{"compound": "otherwise H-covered Si(001) with a (2×1) reconstruction", "system": "reaction SiH3* + H* → SiH2* + H2(g) (elimination from an adsorbed fragment; the group's H leaves with the other site's H, and its Si atom bonds to that site) at neighbouring atoms of two dimers in one row (Si-SiH3 and Si-H), surface cell area 2.36 nm²", "method": "transition-state theory on ωB97M-V//r2SCAN+rVV10", "remark": "not checked against measurements", "base-10 logarithm of the barrier-crossing rate constant in s⁻¹ at 400 °C": -12.9, "base-10 logarithm of the barrier-crossing rate constant in s⁻¹ at 600 °C": -7.0, "base-10 logarithm of the barrier-crossing rate constant in s⁻¹ at 800 °C": -3.3, "base-10 logarithm of the barrier-crossing rate constant in s⁻¹ at 1000 °C": -0.8}
{"compound": "bare α-quartz SiO2(0001), closed by siloxane bridges", "system": "reaction HfCl4 → HfCl3* + Cl* (dissociative adsorption), surface cell area 1.44 nm²", "method": "transition-state theory on rev-vdW-DF2//r2SCAN+rVV10", "remark": "r2SCAN+rVV10 missed its lab check on barriers; a lower path may exist; may be largely strain; the saddle may be that of another motion", "log10 k (s⁻¹) for barrier crossing from the adsorbed state, 300 °C": -22.6, "log10 k (s⁻¹) for barrier crossing from the adsorbed state, 400 °C": -17.4}